Measurements on unstrained GaN (zinc blende, F-43m) find an electronic permittivity of 5.35 (single crystal, 300 K). DFT-LDA predicts that zinc-blende GaN (F-43m) (+2.4% biaxial strain in the (001) plane) has an orientationally averaged electronic relative permittivity ε_r,∞ of 6.055.
When CaF2 (Fm-3m) is measured, the size of the birefringence is 0.0025 (evaporated film, from columnar microstructure, optic axis normal to film). When unstrained CaF2 (Fm-3m) is measured, the refractive index is 1.4 (at 4000 nm). When unstrained CaF2 (fluorite, Fm-3m) is measured, the electronic permittivity is 2.045. GGA-PBEsol predicts that CaF2 (Fm-3m) (+2% biaxial strain in the (001) plane, other dimensions held) has an orientationally averaged electronic relative permittivity ε_r,∞ of 2.258, a mean long-wavelength refractive index of 1.502 and a linear birefringence (e-ray index minus o-ray index) of -0.007.